Computed values

formula; case; method; remark; result
amorphous InGaZnO4 of low density (4.75 g/cm³); "In atom (neighbours O at 2.07, 2.10, 2.14, 2.22 and 2.24 Å; nearest metal Zn at 3.17 Å; 4.54 Å from the defect) at an O vacancy (charge +1; the missing O was bonded to 2 In and 1 Ga; nearest metals Ga at 1.8 Å, In at 2.3 Å, In at 2.6 Å, Zn at 2.7 Å and Ga at 3.1 Å)"; HSE06 on r2SCAN geometries; "not checked against measurements; a learned potential made the glass; this method's Ga and In couplings were 30 to 70% too small in two measured radicals; the isotropic part lacks core polarization; this form is never the stable one in HSE06"; "isotropic hyperfine interaction with the indium-115 nucleus 82.4 MHz; principal value of A(¹¹⁵In) with the smallest magnitude 80.6 MHz; principal value of A(¹¹⁵In) with the second-largest magnitude 81.2 MHz; A_max(¹¹⁵In) (hyperfine principal value of largest magnitude) 85.4 MHz"
amorphous oxide of In and Ga in the atomic ratio 1:2; "In atom (neighbours O at 2.06, 2.10, 2.18, 2.23, 2.32 and 2.33 Å; nearest metal Ga at 2.98 Å; 5.95 Å from the defect) at an O vacancy (charge +1; the missing O was bonded to 4 Ga; nearest metals Ga at 1.9 Å, Ga at 2.3 Å, Ga at 2.3 Å, Ga at 2.4 Å and Ga at 3.2 Å)"; HSE06 on r2SCAN geometries; "not checked against measurements; a learned potential made the glass; this method's Ga and In couplings were 30 to 70% too small in two measured radicals; the isotropic part lacks core polarization; this form is never the stable one in HSE06"; "isotropic hyperfine interaction with the indium-115 nucleus 17.0 MHz; principal value of A(¹¹⁵In) with the smallest magnitude 14.3 MHz; principal value of A(¹¹⁵In) with the second-largest magnitude 14.9 MHz; A_max(¹¹⁵In) (hyperfine principal value of largest magnitude) 21.8 MHz"
amorphous oxide of In and Zn in the atomic ratio 2:1; "In atom (neighbours O at 2.12, 2.15, 2.16, 2.18 and 2.25 Å; H at 2.12 Å; nearest metal In at 3.19 Å; 2.12 Å from the defect) at interstitial H (charge 0; as H on metal; nearest metals Zn at 1.7 Å, In at 2.1 Å, Zn at 3.0 Å, Zn at 3.3 Å and In at 3.4 Å)"; r²SCAN; "a learned potential made the glass; the structure isn't a minimum in HSE06; this method's Ga and In couplings were 30 to 70% too small in two measured radicals; the isotropic part lacks core polarization; this form is never the stable one in HSE06"; "isotropic hyperfine interaction with the indium-115 nucleus -235 MHz; principal value of A(¹¹⁵In) with the smallest magnitude -210 MHz; principal value of A(¹¹⁵In) with the second-largest magnitude -244 MHz; A_max(¹¹⁵In) (hyperfine principal value of largest magnitude) -251 MHz"
amorphous In-Ga-Zn oxide (In:Ga:Zn = 5:1:6); "In atom (neighbours O at 2.01, 2.09, 2.12 and 2.18 Å; nearest metal Zn at 2.92 Å; 2.03 Å from the defect) at an O vacancy (charge +1; the missing O was bonded to 2 In, 1 Ga and 1 Zn; nearest metals Ga at 1.8 Å, In at 2.0 Å, Zn at 2.4 Å, In at 2.7 Å and In at 3.6 Å)"; HSE06 on r2SCAN geometries; "not checked against measurements; a learned potential made the glass; this method's Ga and In couplings were 30 to 70% too small in two measured radicals; the isotropic part lacks core polarization; this form is never the stable one in HSE06"; "isotropic hyperfine interaction with the indium-115 nucleus 745 MHz; principal value of A(¹¹⁵In) with the smallest magnitude 692 MHz; principal value of A(¹¹⁵In) with the second-largest magnitude 706 MHz; A_max(¹¹⁵In) (hyperfine principal value of largest magnitude) 836 MHz"
amorphous In-Ga-Zn oxide (In:Ga:Zn = 1:4:1); "In atom (neighbours O at 2.07, 2.12, 2.15, 2.16 and 2.26 Å; nearest metal Zn at 3.14 Å; 6.0 Å from the defect) at an O vacancy holding one H (charge 0; as H on metal; the missing O was bonded to 1 In, 2 Ga and 1 Zn; nearest metals Ga at 1.8 Å, Zn at 2.1 Å, In at 2.3 Å, Ga at 2.5 Å and Ga at 3.5 Å)"; LAK on r2SCAN geometries; "not checked against measurements; a learned potential made the glass; it may ionize in a larger cell; the isotropic part lacks core polarization; this form is never the stable one in HSE06"; "isotropic hyperfine interaction with the indium-115 nucleus 80.0 MHz; principal value of A(¹¹⁵In) with the smallest magnitude 80.0 MHz; principal value of A(¹¹⁵In) with the second-largest magnitude 80.0 MHz; A_max(¹¹⁵In) (hyperfine principal value of largest magnitude) 80.0 MHz"
amorphous In-Ga-Zn oxide (In:Ga:Zn = 3:1:1); "In atom (neighbours O at 2.09, 2.10, 2.16, 2.17 and 2.17 Å; nearest metal In at 3.22 Å; 2.23 Å from the defect) at an O vacancy (charge +1; the missing O was bonded to 2 In and 1 Ga; nearest metals Ga at 1.9 Å, In at 2.2 Å, In at 2.6 Å, In at 3.5 Å and In at 3.7 Å)"; r²SCAN; "not checked against measurements; a learned potential made the glass; it may ionize in a larger cell; this method's Ga and In couplings were 30 to 70% too small in two measured radicals; the isotropic part lacks core polarization; this form is never the stable one in HSE06"; "isotropic hyperfine interaction with the indium-115 nucleus 213 MHz; principal value of A(¹¹⁵In) with the smallest magnitude 204 MHz; principal value of A(¹¹⁵In) with the second-largest magnitude 206 MHz; A_max(¹¹⁵In) (hyperfine principal value of largest magnitude) 228 MHz"
amorphous InGaZnO_x (In/Ga/Zn molar ratio 3/2/1); "In atom (neighbours O at 2.04, 2.06, 2.11, 2.22 and 2.36 Å; nearest metal Ga at 3.17 Å; 2.56 Å from the defect) at an O vacancy (charge +1; the missing O was bonded to 1 In, 1 Ga and 1 Zn; nearest metals Ga at 1.9 Å, Zn at 2.5 Å, In at 2.6 Å, In at 3.1 Å and Ga at 3.4 Å)"; LAK on r2SCAN geometries; "not checked against measurements; a learned potential made the glass; it may ionize in a larger cell; the isotropic part lacks core polarization; this form is never the stable one in HSE06"; "isotropic hyperfine interaction with the indium-115 nucleus 78.0 MHz; principal value of A(¹¹⁵In) with the smallest magnitude 76.0 MHz; principal value of A(¹¹⁵In) with the second-largest magnitude 77.0 MHz; A_max(¹¹⁵In) (hyperfine principal value of largest magnitude) 81.0 MHz"
amorphous oxide of In and Ga in the atomic ratio 1:1; "In atom (neighbours O at 2.11, 2.12, 2.24, 2.25, 2.25, 2.41 and 2.52 Å; nearest metal Ga at 3.01 Å; 4.79 Å from the defect) at an O vacancy (charge +1; the missing O was bonded to 3 In and 1 Ga; nearest metals In at 2.1 Å, In at 2.2 Å, In at 2.5 Å, Ga at 3.2 Å and Ga at 3.2 Å)"; HSE06 on r2SCAN geometries; "not checked against measurements; a learned potential made the glass; this method's Ga and In couplings were 30 to 70% too small in two measured radicals; the isotropic part lacks core polarization; this form is never the stable one in HSE06"; "isotropic hyperfine interaction with the indium-115 nucleus 141 MHz; principal value of A(¹¹⁵In) with the smallest magnitude 138 MHz; principal value of A(¹¹⁵In) with the second-largest magnitude 138 MHz; A_max(¹¹⁵In) (hyperfine principal value of largest magnitude) 147 MHz"
amorphous InGaZnO_x (In/Ga/Zn molar ratio 1/3/6); "In atom (neighbours O at 2.11, 2.11, 2.12, 2.20 and 2.24 Å; nearest metal Zn at 3.10 Å; 8.13 Å from the defect) at an O vacancy (charge +1; the missing O was bonded to 1 In and 2 Zn; nearest metals In at 2.0 Å, Zn at 2.5 Å, Zn at 2.9 Å, Zn at 2.9 Å and Zn at 3.0 Å)"; LAK on r2SCAN geometries; "not checked against measurements; a learned potential made the glass; it may ionize in a larger cell; the isotropic part lacks core polarization; this form is never the stable one in HSE06"; "isotropic hyperfine interaction with the indium-115 nucleus 33.7 MHz; principal value of A(¹¹⁵In) with the smallest magnitude 33.3 MHz; principal value of A(¹¹⁵In) with the second-largest magnitude 33.4 MHz; A_max(¹¹⁵In) (hyperfine principal value of largest magnitude) 34.4 MHz"
amorphous oxide of In and Zn in the atomic ratio 1:3; "In atom (neighbours O at 2.06, 2.10, 2.12, 2.21 and 2.27 Å; nearest metal Zn at 3.09 Å; 4.78 Å from the defect) at an O vacancy (charge +1; the missing O was bonded to 1 In and 3 Zn; nearest metals In at 1.9 Å, Zn at 2.2 Å, Zn at 2.5 Å, Zn at 2.5 Å and In at 3.3 Å)"; r²SCAN; "not checked against measurements; a learned potential made the glass; it may ionize in a larger cell; this method's Ga and In couplings were 30 to 70% too small in two measured radicals; the isotropic part lacks core polarization; this form is never the stable one in HSE06"; "isotropic hyperfine interaction with the indium-115 nucleus 209 MHz; principal value of A(¹¹⁵In) with the smallest magnitude 207 MHz; principal value of A(¹¹⁵In) with the second-largest magnitude 208 MHz; A_max(¹¹⁵In) (hyperfine principal value of largest magnitude) 213 MHz"
amorphous In2O3 (a-In2O3); "In atom (neighbours O at 2.08, 2.11, 2.14, 2.18 and 2.30 Å; nearest metal In at 3.21 Å; 2.23 Å from the defect) at an O vacancy (charge +1; the missing O was bonded to 4 In; nearest metals In at 1.9 Å, In at 2.2 Å, In at 2.2 Å, In at 2.7 Å and In at 4.0 Å)"; HSE06 on r2SCAN geometries; "not checked against measurements; a learned potential made the glass; it may ionize in a larger cell; this method's Ga and In couplings were 30 to 70% too small in two measured radicals; the isotropic part lacks core polarization; this form is never the stable one in HSE06"; "isotropic hyperfine interaction with the indium-115 nucleus 87.0 MHz; principal value of A(¹¹⁵In) with the smallest magnitude 78.0 MHz; principal value of A(¹¹⁵In) with the second-largest magnitude 80.0 MHz; A_max(¹¹⁵In) (hyperfine principal value of largest magnitude) 103 MHz"
amorphous In-Ga-Zn oxide (In:Ga:Zn = 5:1:3); "In atom (neighbours O at 2.01, 2.11, 2.15, 2.20 and 2.28 Å; nearest metal In at 3.30 Å; 4.87 Å from the defect) at an O vacancy (charge +1; the missing O was bonded to 2 In, 1 Ga and 1 Zn; nearest metals In at 2.1 Å, Zn at 2.3 Å, In at 2.6 Å, In at 3.2 Å and Ga at 3.2 Å)"; HSE06 on r2SCAN geometries; "not checked against measurements; a learned potential made the glass; it may ionize in a larger cell; this method's Ga and In couplings were 30 to 70% too small in two measured radicals; the isotropic part lacks core polarization; this form is never the stable one in HSE06"; "isotropic hyperfine interaction with the indium-115 nucleus 86.0 MHz; principal value of A(¹¹⁵In) with the smallest magnitude 84.0 MHz; principal value of A(¹¹⁵In) with the second-largest magnitude 84.0 MHz; A_max(¹¹⁵In) (hyperfine principal value of largest magnitude) 91.0 MHz"
amorphous oxide of In and Zn in the atomic ratio 1:2; "In atom (neighbours O at 2.07, 2.09, 2.15, 2.34 and 2.36 Å; H at 2.18 Å; nearest metal Zn at 3.11 Å; 2.18 Å from the defect) at interstitial H (charge 0; as H on metal; nearest metals Zn at 1.8 Å, Zn at 2.0 Å, In at 2.2 Å, Zn at 3.1 Å and Zn at 3.1 Å)"; HSE06 on r2SCAN geometries; "a learned potential made the glass; the structure isn't a minimum in HSE06; this method's Ga and In couplings were 30 to 70% too small in two measured radicals; the isotropic part lacks core polarization; this form is never the stable one in HSE06"; "isotropic hyperfine interaction with the indium-115 nucleus -244 MHz; principal value of A(¹¹⁵In) with the smallest magnitude -233 MHz; principal value of A(¹¹⁵In) with the second-largest magnitude -249 MHz; A_max(¹¹⁵In) (hyperfine principal value of largest magnitude) -251 MHz"
amorphous In-Zn oxide (In:Zn = 5:1); "In atom (neighbours O at 2.09, 2.11, 2.15, 2.15 and 2.31 Å; nearest metal In at 3.09 Å; 2.41 Å from the defect) at an O vacancy (charge +1; the missing O was bonded to 3 In; nearest metals In at 2.3 Å, In at 2.4 Å, In at 2.8 Å, In at 3.0 Å and In at 3.2 Å)"; HSE06 on r2SCAN geometries; "not checked against measurements; a learned potential made the glass; it may ionize in a larger cell; this method's Ga and In couplings were 30 to 70% too small in two measured radicals; the isotropic part lacks core polarization; this form is never the stable one in HSE06"; "isotropic hyperfine interaction with the indium-115 nucleus 253 MHz; principal value of A(¹¹⁵In) with the smallest magnitude 241 MHz; principal value of A(¹¹⁵In) with the second-largest magnitude 243 MHz; A_max(¹¹⁵In) (hyperfine principal value of largest magnitude) 274 MHz"
amorphous oxide of In and Zn in the atomic ratio 1:5; "In atom (neighbours O at 2.13, 2.13, 2.14 and 2.24 Å; nearest metal Zn at 2.81 Å; 2.28 Å from the defect) with the most spin in its sphere at an O vacancy holding one H (charge 0; as H on metal; the missing O was bonded to 2 In and 1 Zn; nearest metals In at 2.3 Å, Zn at 2.5 Å, Zn at 2.6 Å, In at 2.7 Å and In at 2.8 Å)"; LAK on r2SCAN geometries; "not checked against measurements; a learned potential made the glass; the structure isn't a minimum in HSE06; the isotropic part lacks core polarization; this form is never the stable one in HSE06"; "isotropic hyperfine interaction with the indium-115 nucleus 2420 MHz; principal value of A(¹¹⁵In) with the smallest magnitude 2319 MHz; principal value of A(¹¹⁵In) with the second-largest magnitude 2322 MHz; A_max(¹¹⁵In) (hyperfine principal value of largest magnitude) 2618 MHz"
amorphous In-Ga-Zn oxide (In:Ga:Zn = 4:1:1); metal with the most spin at an O vacancy (charge +1); r²SCAN; "not checked against measurements; a learned potential made the glass; this method's Ga and In couplings were 30 to 70% too small in two measured radicals; the isotropic part lacks core polarization; such forms are almost never the stable ones; most sites may ionize in a larger cell"; "isotropic ¹¹⁵In hyperfine coupling (mean over 9 sites where that is In) 2587 MHz; Fermi-contact term of the ¹¹⁵In hyperfine interaction (lowest value among 9 sites where that atom is In) 1280 MHz; isotropic hyperfine coupling constant (hfcc) of indium-115, maximum for the 9 sites in which that atom is indium 6206 MHz; scatter (1σ) of the isotropic ¹¹⁵In hyperfine coupling (over 9 sites where that is In) 1535 MHz; isotropic ¹¹⁵In hyperfine coupling (mean over the 4 sites where it's bonded to 4 O) 2580 MHz; isotropic ¹¹⁵In hyperfine coupling (mean over the 4 sites where it's bonded to 5 O) 1689 MHz"
amorphous oxide of In and Zn in the atomic ratio 1:1; "In atom (neighbours O at 2.09, 2.09, 2.11, 2.23, 2.29 and 2.59 Å; nearest metal Zn at 2.89 Å; 4.53 Å from the defect) at interstitial H (charge 0; as H on metal; nearest metals Zn at 1.8 Å, Zn at 1.8 Å, Zn at 2.9 Å, Zn at 3.1 Å and In at 3.6 Å)"; r²SCAN; "a learned potential made the glass; this method's Ga and In couplings were 30 to 70% too small in two measured radicals; the isotropic part lacks core polarization; this form is never the stable one in HSE06"; "isotropic hyperfine interaction with the indium-115 nucleus -26.1 MHz; principal value of A(¹¹⁵In) with the smallest magnitude -24.5 MHz; principal value of A(¹¹⁵In) with the second-largest magnitude -26.7 MHz; A_max(¹¹⁵In) (hyperfine principal value of largest magnitude) -27.2 MHz"
amorphous In-Ga-Zn oxide (In:Ga:Zn = 2:1:2); "In atom (neighbours O at 2.08, 2.08, 2.10 and 2.11 Å; nearest metal Zn at 3.23 Å; 4.71 Å from the defect) at an O vacancy (charge +1; the missing O was bonded to 1 In, 1 Ga and 1 Zn; nearest metals Ga at 1.7 Å, Zn at 1.9 Å, In at 2.1 Å, Zn at 3.3 Å and In at 3.4 Å)"; LAK on r2SCAN geometries; "not checked against measurements; a learned potential made the glass; the isotropic part lacks core polarization; this form is never the stable one in HSE06"; "isotropic hyperfine interaction with the indium-115 nucleus 105 MHz; principal value of A(¹¹⁵In) with the smallest magnitude 102 MHz; principal value of A(¹¹⁵In) with the second-largest magnitude 102 MHz; A_max(¹¹⁵In) (hyperfine principal value of largest magnitude) 112 MHz"
amorphous In-Ga oxide (In:Ga = 1:5); "In atom (neighbours O at 2.02, 2.02, 2.07 and 2.09 Å; nearest metal Ga at 3.37 Å; 5.76 Å from the defect) at interstitial H (charge 0; as a hydroxyl; nearest metals Ga at 2.1 Å, Ga at 2.4 Å, In at 2.7 Å, Ga at 2.7 Å and Ga at 3.3 Å)"; r²SCAN; "not checked against measurements; a learned potential made the glass; this method's Ga and In couplings were 30 to 70% too small in two measured radicals; the isotropic part lacks core polarization; this form is never the stable one in HSE06"; "isotropic hyperfine interaction with the indium-115 nucleus 54.2 MHz; principal value of A(¹¹⁵In) with the smallest magnitude 54.0 MHz; principal value of A(¹¹⁵In) with the second-largest magnitude 54.1 MHz; A_max(¹¹⁵In) (hyperfine principal value of largest magnitude) 54.6 MHz"
amorphous In-Ga-Zn oxide (In:Ga:Zn = 1:1:2); "In atom (neighbours O at 2.09, 2.13, 2.19, 2.20, 2.23 and 2.29 Å; nearest metal Zn at 2.99 Å; 5.05 Å from the defect) at an O vacancy (charge +1; the missing O was bonded to 1 Ga and 2 Zn; nearest metals Ga at 1.9 Å, Zn at 2.1 Å, Zn at 2.5 Å, Zn at 3.2 Å and Ga at 3.3 Å)"; r²SCAN; "not checked against measurements; a learned potential made the glass; this method's Ga and In couplings were 30 to 70% too small in two measured radicals; the isotropic part lacks core polarization; this form is never the stable one in HSE06"; "isotropic hyperfine interaction with the indium-115 nucleus 78.1 MHz; principal value of A(¹¹⁵In) with the smallest magnitude 74.9 MHz; principal value of A(¹¹⁵In) with the second-largest magnitude 75.4 MHz; A_max(¹¹⁵In) (hyperfine principal value of largest magnitude) 84.2 MHz"
amorphous InGaZnO_x (In/Ga/Zn molar ratio 2/1/1); "In atom (neighbours O at 2.10, 2.13, 2.15, 2.24 and 2.32 Å; nearest metal Ga at 3.04 Å; 2.23 Å from the defect) with the most spin in its sphere at an O vacancy (charge +1; the missing O was bonded to 2 In and 2 Zn; nearest metals Zn at 2.2 Å, In at 2.2 Å, In at 2.3 Å, Zn at 2.5 Å and Zn at 3.5 Å)"; LAK on r2SCAN geometries; "not checked against measurements; a learned potential made the glass; it may ionize in a larger cell; the isotropic part lacks core polarization; this form is never the stable one in HSE06"; "isotropic hyperfine interaction with the indium-115 nucleus 1203 MHz; principal value of A(¹¹⁵In) with the smallest magnitude 1170 MHz; principal value of A(¹¹⁵In) with the second-largest magnitude 1171 MHz; A_max(¹¹⁵In) (hyperfine principal value of largest magnitude) 1266 MHz"
amorphous In-Ga-Zn oxide (In:Ga:Zn = 10:1:1); "In atom (neighbours O at 2.03, 2.09, 2.09 and 2.24 Å; nearest metal In at 3.15 Å; 2.23 Å from the defect) at an O vacancy (charge +1; the missing O was bonded to 3 In and 1 Zn; nearest metals In at 2.2 Å, In at 2.2 Å, Zn at 2.7 Å, In at 2.8 Å and Zn at 3.7 Å)"; HSE06 on r2SCAN geometries; "not checked against measurements; a learned potential made the glass; this method's Ga and In couplings were 30 to 70% too small in two measured radicals; the isotropic part lacks core polarization; this form is never the stable one in HSE06"; "isotropic hyperfine interaction with the indium-115 nucleus 290 MHz; principal value of A(¹¹⁵In) with the smallest magnitude 269 MHz; principal value of A(¹¹⁵In) with the second-largest magnitude 270 MHz; A_max(¹¹⁵In) (hyperfine principal value of largest magnitude) 330 MHz"
amorphous InGaZnO_x (In/Ga/Zn molar ratio 2/1/3); "In atom (neighbours O at 2.05, 2.06, 2.11, 2.23 and 2.63 Å; nearest metal In at 3.30 Å; 7.67 Å from the defect) at an O vacancy holding one H (charge 0; as H on metal; the missing O was bonded to 3 In and 1 Zn; nearest metals In at 2.0 Å, In at 2.1 Å, Zn at 2.4 Å, Zn at 3.2 Å and Zn at 3.2 Å)"; r²SCAN; "not checked against measurements; a learned potential made the glass; it may ionize in a larger cell; this method's Ga and In couplings were 30 to 70% too small in two measured radicals; the isotropic part lacks core polarization; this form is never the stable one in HSE06"; "isotropic hyperfine interaction with the indium-115 nucleus 99.0 MHz; principal value of A(¹¹⁵In) with the smallest magnitude 98.0 MHz; principal value of A(¹¹⁵In) with the second-largest magnitude 98.0 MHz; A_max(¹¹⁵In) (hyperfine principal value of largest magnitude) 101 MHz"
amorphous InGaZnO_x (In/Ga/Zn molar ratio 1/2/1); "In atom (neighbours O at 2.03, 2.10, 2.13, 2.23 and 2.31 Å; nearest metal Ga at 2.86 Å; 4.9 Å from the defect) at an O vacancy holding one H (charge 0; as H on metal; the missing O was bonded to 1 In and 2 Ga; nearest metals Ga at 1.9 Å, In at 2.1 Å, Ga at 2.6 Å, Zn at 2.7 Å and In at 3.3 Å)"; r²SCAN; "not checked against measurements; a learned potential made the glass; this method's Ga and In couplings were 30 to 70% too small in two measured radicals; the isotropic part lacks core polarization; this form is never the stable one in HSE06"; "isotropic hyperfine interaction with the indium-115 nucleus 79.9 MHz; principal value of A(¹¹⁵In) with the smallest magnitude 76.0 MHz; principal value of A(¹¹⁵In) with the second-largest magnitude 76.9 MHz; A_max(¹¹⁵In) (hyperfine principal value of largest magnitude) 86.7 MHz"